formula	case	theory	remark	energy of reaction for ligand uptake [eV]
surface site with coordination number 5 on α-AlF3(01-12)	reaction Al(C2H5)2* + F* + C2H6(g) → Al(C2H5)3* + HF(g) at a top Al atom (originally bonded to 5 F), lateral cell area of 1.92 nm²	RPBE//r²SCAN+rVV10	not checked against measurements; a state may be metastable	2.19
F-terminated bixbyite In2O3(111) (3.4 F nm⁻²)	reaction In(C2H5)2* + F* + C2H6(g) → In(C2H5)3* + HF(g) at a top In atom (originally bonded to 3 O and 3 F), lateral cell area of 1.78 nm²	RPBE//r²SCAN+rVV10	not checked against measurements; a state may be metastable	2.92
SrF2(111) facet	reaction Sr* + F* + Al(CH3)3(g) → Sr(CH3)* + AlF(CH3)2(g) at a top Sr atom (originally bonded to 7 F), lateral cell area of 1.29 nm²	HSE06-D3(BJ)//r²SCAN+rVV10	not checked against measurements	1.02
amorphous ZrF4	reaction ZrCl3* + F* + HCl(g) → ZrCl4* + HF(g) at a top Zr atom (originally bonded to 6 F), 1.39 nm² cell	r²SCAN+rVV10	not checked against measurements; a state may be metastable; one site of one small amorphous model	0.68
ZnF2(110) carrying one additional ZnF2 formula unit	reaction Zn* + F* + Hacac(g) → Zn(acac)* + HF(g) at the added Zn atom (originally bonded to 5 F), lateral cell area of 1.65 nm²	rev-vdW-DF2//r²SCAN+rVV10	not checked against measurements	-0.84
HfF4(100) carrying one additional HfF4 formula unit	reaction Hf* + NH3(g) → Hf(NH3)* at the added Hf atom (originally bonded to 6 F), lateral cell area of 1.52 nm²	ωB97M-V//r²SCAN+rVV10	not checked against measurements	-1.67
NiCl2(10-14) facet	reaction Ni(NH3)* + NH3(g) → Ni(NH3)2* at a top Ni atom (originally bonded to 5 Cl), lateral cell area of 1.44 nm²	RPBE//r²SCAN+rVV10	not checked against measurements	-0.21
bare bixbyite-type Y2O3(111)	reaction YCl3* + TMEDA(g) → YCl3(TMEDA)* (TMEDA = tetramethylethylenediamine) at a top Y atom (originally bonded to 5 O), lateral cell area of 1.94 nm²	ωB97M-V//r²SCAN+rVV10	not checked against measurements; a state may be metastable	0.22